With PBEsol on r2SCAN geometries, we obtain for Zr on Ru's site at the antiphase boundary on (110) in RuAl in Pm-3m (with a shift of 1/2[1-11], after sliding sideways from the ideal structure) (remark: not checked against measurements) a segregation energy at the site closest to the fault plane (negative = bound) of 0.023 eV and a minimum segregation energy among sites near the fault, negative if attractive of -0.036 eV.